Calculated properties

dirubidium oxalate in Pbam by DFT (PBEsol) -> total magnetic moment per atom 0.0 μB/atom
O3 Rb2 V1 in C2/m by r2SCAN+U -> total magnetic moment per atom 0.0 μB/atom
F6 Pb2 Zn1 in Aea2 by HSE06 hybrid DFT -> total magnetic moment per atom 0.0 μB/atom
Ir1 O4 Pt1 in P2/m by r2SCAN meta-GGA -> total magnetic moment per atom 0.0 μB/atom
C2 Ta2 U1 in P-3m1 by r2SCAN meta-GGA -> total magnetic moment per atom 0.1 μB/atom
B2 C2 Mg1 in Pnnm by DFT (PBEsol) -> total magnetic moment per atom 0.0 μB/atom
Co3 Lu2 Mn1 in R-3m by r2SCAN meta-GGA -> total magnetic moment per atom 1.1 μB/atom
N3 V1 Zn2 in Cmc21 by r2SCAN meta-GGA -> total magnetic moment per atom 0.0 μB/atom
In2 Se4 Sr1 Zn1 in Cmc21 by r2SCAN+rVV10 -> total magnetic moment per atom 0.0 μB/atom
Cu3 S8 in R-3 by r2SCAN+rVV10 -> total magnetic moment per atom 0.0 μB/atom
Li3TaS4 in Pmn21 by HSE06 hybrid DFT -> total magnetic moment per atom 0.0 μB/atom
Br2 Cr1 I4 Th1 in Immm by r2SCAN+U -> total magnetic moment per atom 0.0 μB/atom
Co2 H6 Sr1 in P-31m by r2SCAN meta-GGA (remark: the magnetic order is undecided) -> total magnetic moment per atom 0.0 μB/atom
C3 K1 O2 Ti4 in R-3m by r2SCAN meta-GGA -> total magnetic moment per atom 0.0 μB/atom
As2 Fe2 Ni3 Rb1 in R-3m by r2SCAN meta-GGA -> total magnetic moment per atom 0.0 μB/atom
cobalt(III) oxyfluoride in Cm by r2SCAN+U+rVV10 -> total magnetic moment per atom 0.0 μB/atom
Ba2 Br9 Ca4 Cl3 in Pm by DFT (PBE) -> total magnetic moment per atom 0.0 μB/atom
Sr2CaBr6 in P21/c by r2SCAN+rVV10 -> total magnetic moment per atom 0.0 μB/atom
TlTbF6 in Amm2 by optB86b-vdW (remark: 4f moments left out) -> total magnetic moment per atom 0.0 μB/atom
In2 Ir2 Sr1 Zn1 in P6/mmm by r2SCAN meta-GGA -> total magnetic moment per atom 0.0 μB/atom
Cs1 Mn2 Sb3 Zn2 in P63/mmc by r2SCAN+rVV10 -> total magnetic moment per atom 0.0 μB/atom
Cs2CaP2O7 in Cm by r2SCAN meta-GGA -> total magnetic moment per atom 0.0 μB/atom
K1 P1 S1 Se2 in Immm by r2SCAN+rVV10 -> total magnetic moment per atom 0.0 μB/atom
brannerite-type magnesium metavanadate by r2SCAN meta-GGA -> total magnetic moment per atom 0.0 μB/atom
O6 Sc1 W2 in P42/mnm by r2SCAN meta-GGA -> total magnetic moment per atom 0.0 μB/atom
MnO(OH)·H2O in P21 by r2SCAN+rVV10 -> total magnetic moment per atom 0.0 μB/atom
K1 Mn1 O2 in I-42d by DFT (PBE) -> total magnetic moment per atom 0.0 μB/atom
Ag2 Al2 Mg1 Tm1 in C2221 by r2SCAN meta-GGA (remark: 4f moments left out) -> total magnetic moment per atom 0.0 μB/atom
Mn1 O5 Sr4 in R3m by r2SCAN+U -> total magnetic moment per atom 0.0 μB/atom
Nb2 Pd1 W1 in Cmmm by r2SCAN meta-GGA -> total magnetic moment per atom 0.0 μB/atom
Ac2 Mg1 Se4 in Pnma by HSE06 hybrid DFT -> total magnetic moment per atom 0.0 μB/atom
Ca1 Mg1 Mn1 N2 in P21/m by r2SCAN meta-GGA -> total magnetic moment per atom 0.0 μB/atom